Simulation summary

TiO2-B, (001)-oriented surface, 12.5 Å thick layer; MACE-MPA-0+D3(BJ) (machine-learned potential); E_surf 0.65 J/m² [expt.: TiO2 (rutile, P42/mnm): mean surface energy = 2.2 J/m² (surface enthalpy)]
HT-CoLiO2, (11-20)-oriented surface, 7.1 Å thick layer; GGA-PBE; E_surf 2.11 J/m²